Q: What does r²SCAN give for a freestanding 3.04-nm-thick (100)-oriented thin film of cubic Cu (copper) (space group Fm-3m, No. 225) (17 monolayers, 300 K, transport along [011], projected onto atomic spheres)?
A: The fraction of the ballistic conductance carried by surface states (more than 75% of their weight within 5 Å of the surface) is 3 %.

Q: What does r²SCAN give for a freestanding 4.02-nm-thick (100)-oriented thin film of cubic TiN (titanium(III) nitride) (space group Fm-3m, No. 225) (19 monolayers, 300 K, transport along [011], projected onto atomic spheres)?
A: The fraction of the ballistic conductance carried by surface states (more than 75% of their weight within 5 Å of the surface) is 1 %.